DFT results

AgGaSeTe (P3m1); PET-OMAD-S (machine-learned potential); ΔHf -0.1 eV atom⁻¹
SnSi (I-4m2); PET-OMAD-S (machine-learned potential); ΔHf 0.1 eV atom⁻¹
InGaP2 (R-3m); DFT (LDA) (remark: doubtful: it includes the strain energy of another functional's geometry); ΔHf 0.0 eV atom⁻¹
β-gallium monoselenide (P63/mmc); PET-MAD-S 1.6+D3(BJ) (machine-learned potential); ΔHf -0.7 eV atom⁻¹ [experiment: GaSe (phase not stated): formation enthalpy -38 kcal/mol (298 K)]
Bi2Sb2Se3Te3 (Pm); r²SCAN+rVV10 (remark: doubtful: it includes the strain energy of another functional's geometry); ΔHf -0.3 eV atom⁻¹
Ca2WMoO8 (I-4); DFT-PBE; ΔHf -2.6 eV atom⁻¹
PbZnO2 (P21/m); DFT (r2SCAN); ΔHf -1.3 eV atom⁻¹
Cs2CdClF3 (Immm); SevenNet-l3i5 (machine-learned potential); ΔHf -2.3 eV atom⁻¹
ZrNb2CN2 (Immm); DFT-PBEsol; ΔHf -1.2 eV atom⁻¹
Li8SiGeO8 (Amm2); LAK; ΔHf -2.4 eV atom⁻¹
Ge2SSe (P21/m), isolated sheet, 1-layer slab; MACE-MPA-0 (machine-learned potential) (remark: doubtful: it includes the strain energy of another functional's geometry); ΔHf -0.2 eV atom⁻¹
Nb3CN2 (P6322); DFT-PBE; ΔHf -1.0 eV atom⁻¹
Ca3Au3PSb2 (P-6); PET-OMat-S (machine-learned potential); ΔHf -0.8 eV atom⁻¹
ditantalum pentoxide (Pmmn); DFT-PBEsol; ΔHf -2.8 eV atom⁻¹ [experiment: Ta2O5 (phase not stated): formation enthalpy -2089.2 kJ/mol]
Hf3TiO8 (I-42m); DFT-PBE (remark: doubtful: it includes the strain energy of another functional's geometry); ΔHf -3.3 eV atom⁻¹
Ge4Si (C2/m); DFT (LDA) (remark: doubtful: it includes the strain energy of another functional's geometry); ΔHf 0.0 eV atom⁻¹
NbTi3Si2Ge2 (Pmmm); WC (remark: doubtful: it includes the strain energy of another functional's geometry); ΔHf -0.5 eV atom⁻¹
Hf2PS2Cl (Pm); SevenNet-l3i5+D3(BJ) (machine-learned potential); ΔHf -1.4 eV atom⁻¹
ScAl2B5N8 (Cm); DFT-PBEsol; ΔHf -1.0 eV atom⁻¹
Bi3Sb3Se4Te5 (Cm), isolated sheet, 1-layer slab; r²SCAN+D3(BJ)-ATM (remark: doubtful: it includes the strain energy of another functional's geometry); ΔHf -0.2 eV atom⁻¹
V2SbTeS (P21/m); SevenNet-l3i5 (machine-learned potential); ΔHf -0.5 eV atom⁻¹
B3PAsSb (P3m1); revPBE+D3(BJ) (remark: doubtful: it includes the strain energy of another functional's geometry); ΔHf 0.1 eV atom⁻¹
Zr5ScGaTe2 (Amm2); PET-OMat-S (machine-learned potential); ΔHf -0.6 eV atom⁻¹
MoNbO4 (P-421m); DFT-PBE; ΔHf -2.2 eV atom⁻¹
CrReO4 (P-43m); optB88-vdW (remark: doubtful: it includes the strain energy of another functional's geometry); ΔHf -1.7 eV atom⁻¹
Ti3C2F (P-4m2); PET-MAD-S 1.6 (machine-learned potential); ΔHf -1.1 eV atom⁻¹
TiTaRu2 (P4/mmm); DFT-PBE; ΔHf -0.5 eV atom⁻¹
Al2TaNbO8 (Cm); DFT-PBE; ΔHf -2.9 eV atom⁻¹
tungsten dinitride (P63/mmc); PET-OMat-S (machine-learned potential); ΔHf -0.3 eV atom⁻¹
GaAl3As4 (R3m); PBE+D3 (remark: doubtful: it includes the strain energy of another functional's geometry); ΔHf -0.5 eV atom⁻¹
Nb2FeNiS2 (Pm); WC (remark: doubtful: it includes the strain energy of another functional's geometry); ΔHf -0.5 eV atom⁻¹
Ga2AlSb3 (C2221); SevenNet-0+D3(BJ) (machine-learned potential); ΔHf -0.1 eV atom⁻¹